Within r2SCAN, a Ga atom (bonded to 4 O; 2.21 Å from the defect) at an O vacancy holding one H (charge -1; as H on metal; the missing O was bonded to 3 In and 1 Ga; nearest metals Ga at 1.5 Å, Zn at 1.9 Å, Ga at 2.2 Å, Zn at 3.2 Å and Ga at 3.3 Å) in amorphous InGaZnO4 (remark: not checked against measurements; a learned potential made the glass; metals trap two of the electrons, and in HSE06 such forms are almost never as stable as charge +1; without the cell's charged background, about 0.2 eV higher per unit of positive charge; with the core hole its sign may differ) is found to have an initial-state Ga 1s binding-energy shift (relative to its element's mean in the defect-free film) of 0.06 eV and an initial-state Ga 1s binding-energy shift (relative to the same atom without the defect) of -0.03 eV.